| Compound | System | Functional | Remark | Transition-state energy referenced to the vapor-phase reactant [eV] |
|---|---|---|---|---|
| SiH(CH3)3* dissociation to Si(CH3)3* + H* on O/Mo(110) with 10.7 O atoms/nm² | surface cell area 1.12 nm² | r²SCAN+rVV10//rev-vdW-DF2 | the same calculation in rev-vdW-DF2 missed its lab check on clean surfaces' barriers; the layer has a lower arrangement that the search missed; the barrier may be too high, as the path starts above the reactants' lowest state; the saddle has no imaginary mode on a rigid slab; any barrier to entering the layer is left out | -0.38 |